DFT results

Q: What does r2SCAN+rVV10 give for the reaction O-H* + Ru(acac)3 → O-Ru(acac)2* + Hacac (Ru(acac)3 = tris(acetylacetonato)ruthenium) on hydroxylated monoclinic ZrO2(-111), with 4.5 bridging OH per nm² (1.33 nm² cell) (remark: not checked against measurements)?
A: The ΔE, separated reactants → adsorbed products is -1.44 eV, the ΔE_rxn (separated reactants → separated products) is 0.40 eV, the ΔE_rxn (separated reactants → separated products, surface annealed) is -0.94 eV and the gaseous product desorption energy is 1.84 eV.